* structurally rearranged, initially clean (001) face of monoclinic ZrO2 that has adsorbed 2.8 HBr molecules per square nanometer, in-plane supercell area: 1.07 nm2: r2SCAN+rVV10 (remark: a rebuilt layer, which a real surface needn't reach; from a provisional projection) mean H-O ICOHP (added H bonded to 1 O) -9.21 eV, mean H-O bond order ICOBI (added H bonded to 1 O) 0.73